polar orthorhombic HfO₂ (space group 29) with cation-site Sc at 6.25% and compensating O vacancies on 1.56% of the O sublattice, Hf₃₀Sc₂O₆₃ SQS supercell, one configuration, matched to the polar phase's (001) plane at +2% biaxial strain, own lowest-energy orientation by HSE06 on r2SCAN+rVV10 geometries (remark: not checked against measurements) => energy above the polar Pca2_1 film -12.0 meV per formula unit
antipolar orthorhombic Pbca HfO₂ with a titanium cation fraction of 12.5%, Hf₂₈Ti₄O₆₄ SQS supercell, one configuration, matched to the polar phase's (001) plane at 0% biaxial strain, own lowest-energy orientation by r2SCAN (remark: not checked against measurements) => energy above the polar Pca2_1 film -4.9 meV per formula unit
Hf₀.₅Zr₀.₅O₂ in the antipolar orthorhombic phase, space group Pbca (No. 61), Hf₁₆Zr₁₆O₆₄ SQS supercell, one configuration, matched to the polar phase's (101) plane at +2% biaxial strain, own lowest-energy orientation by PBEsol (remark: not checked against measurements) => energy above the polar Pca2_1 film -5.4 meV per formula unit
Pca2₁ HfO₂ with 12.5% Ce on the cation sites, Hf₂₈Ce₄O₆₄ SQS supercell, one configuration, matched to the polar phase's (111) plane at +2% biaxial strain, own lowest-energy orientation by HSE06 on r2SCAN+rVV10 geometries (remark: not checked against measurements) => energy above the polar Pca2_1 film 0.0 meV per formula unit
polar orthorhombic HfO₂ (space group 29) with cation-site Ca at 6.25% and compensating O vacancies on 3.12% of the O sublattice, Hf₃₀Ca₂O₆₂ SQS supercell, one configuration, matched to the polar phase's (001) plane at +2% biaxial strain, own lowest-energy orientation by r2SCAN (remark: not checked against measurements) => energy above the polar Pca2_1 film -18.4 meV per formula unit
La-doped antipolar orthorhombic Pbca ZrO₂ with 6.25% La on the cation sites and 1.56% charge-compensating O vacancies on the O sites, Zr₃₀La₂O₆₃ SQS supercell, one configuration, matched to the polar phase's (111) plane at -3% biaxial strain, own lowest-energy orientation by r2SCAN+rVV10 (remark: not checked against measurements) => energy above the polar Pca2_1 film -0.6 meV per formula unit
ZrO₂ in the antipolar orthorhombic phase, space group Pbca (No. 61), epitaxially strained to the (101) plane of the polar phase at +2% biaxial strain, in its own lowest-energy orientation by r2SCAN (remark: not checked against measurements) => energy above the polar Pca2_1 film 0.1 meV per formula unit
Sc-doped antipolar orthorhombic Pbca Hf₀.₅Zr₀.₅O₂ with 12.5% Sc on the cation sites and 3.12% charge-compensating O vacancies on the O sites, Hf₁₄Zr₁₄Sc₄O₆₂ SQS supercell, one configuration, matched to the polar phase's (111) plane at 0% biaxial strain, own lowest-energy orientation by r2SCAN (remark: not checked against measurements) => energy above the polar Pca2_1 film -5.6 meV per formula unit
polar orthorhombic HfO₂ (space group 29) with cation-site Y at 6.25% and compensating O vacancies on 1.56% of the O sublattice, Hf₃₀Y₂O₆₃ SQS supercell, one configuration, matched to the polar phase's (001) plane at -2% biaxial strain, own lowest-energy orientation by LDA (remark: not checked against measurements) => energy above the polar Pca2_1 film -25.2 meV per formula unit
Ba-doped antipolar orthorhombic Pbca HfO₂ with 6.25% Ba on the cation sites and 3.12% charge-compensating O vacancies on the O sites, Hf₃₀Ba₂O₆₂ SQS supercell, one configuration, matched to the polar phase's (111) plane at 0% biaxial strain, own lowest-energy orientation by PBEsol (remark: not checked against measurements) => energy above the polar Pca2_1 film -23.5 meV per formula unit
polar orthorhombic Hf₀.₅Zr₀.₅O₂ (space group 29) with cation-site Be at 3.12% and compensating O vacancies on 1.56% of the O sublattice, Zr₁₆Hf₁₅BeO₆₃ SQS supercell, one configuration, matched to the polar phase's (001) plane at 0% biaxial strain, own lowest-energy orientation by r2SCAN+rVV10 (remark: not checked against measurements) => energy above the polar Pca2_1 film 0.0 meV per formula unit
antipolar orthorhombic (Pbca) HfO2 with Mg on 3.12% of the cation sites and compensating vacancies on 1.56% of the O sites, clamped to the polar phase's (001) plane at +2% biaxial strain, in its own lowest orientation, one quasi-random Hf31MgO63 cell by LDA (remark: not checked against measurements) => energy above the polar Pca2_1 film -27.8 meV per formula unit